Simulation summary

Ag2Na3F4Br (Cm, monoclinic)
functional: r²SCAN+D3(BJ)
remark: doubtful: the cell and its end members may not have kept one structure
excess enthalpy over a mechanical mixture of I4/m Ag5F4Br and I4/m Na5F4Br: 15.21 meV/atom